Simulation summary

ZrTi2Pd4Sb4 (space group I-42m, no. 121) / HSE06 / calculated band gap: 1.03 eV
Sc5CCl8 (space group C2/m, no. 12) / r2SCAN / permittivity at 633 nm (ε1): 5.8 / permittivity at 633 nm (ε2): 3.7
Sc2Zn3Ga4 (space group Cmce, no. 64) / r2SCAN / nearest neighbours (Zn–Ga): 2.49 Å / nearest neighbours (Sc–Zn): 2.96 Å
La2Y4Ge3O2 (space group I4/mmm, no. 139) / r2SCAN / volume: 23.3 Å³/atom